Computed values

AlN (P42/mnm), (110) surface plane, film thickness 9.4 Å / DFT-HSE06 / mean nearest-neighbor separation 1.809 Å / separation of the film's two opposite outermost atomic planes 7.173 Å / shortest nearest-neighbor distance 1.727 Å
Cu4ZrS4 (I-42m), (001) surface plane, film thickness 16.0 Å / MS0 / ionisation energy 5.86 eV